First-principles data

According to DFT (PBEsol), Ti substituting for Sc in ScZn2 [P-62m] (1 in 9) has a D(E) averaged from about 0.4 eV below to about 0.4 eV above EF of 0.542 states/eV per atom.